Calculated properties

| crystal | space group | system | functional | strain energy per atom [meV/atom] | average in-plane stress (tensile positive) [GPa] |
|---|---|---|---|---|---|
| manganese monotelluride | P63/mmc, hexagonal | (0001) plane strained biaxially by +1.2% | MACE-MPA-0 (machine-learned potential) | 1.526 | 0.846 |